According to PBE0, C substituting for N (next to 3 In and 1 Sc) in ScInN2 [P3m1] (1 in 18) has a calculated widest band gap in the vicinity of the Fermi level of 2.162 eV, a calculated occupied-unoccupied gap of 2.162 eV, a total spin magnetic moment of the cell of 1 μ_B and a largest on-site spin moment of 0.492 μ_B.

According to DFT-PBEsol, Sb substituting for Ge in Ge3Si3N8 [P-6] (1 in 6) has an energy of substitution of 4.04 eV.

At the DFT-PBE level, a freestanding sheet of Sn3H (Cl substituted for the outermost H atoms) shows an average nearest-neighbour interatomic distance of 2.613 Å, a distance between the outermost atomic planes of 13.19 Å and a nearest-neighbour distance from a substitution site to the rest of the slab of 2.361 Å.

At the DFT-PBEsol level, Cu2InGaSe4 [I-42m] shows a calculated energy band gap of 0.00 eV.